First-principles data

MS2 run on half-Heusler MgPtSn finished: electronic density of states near the Fermi level (within about 0.4 eV) = 0.422 states/eV per atom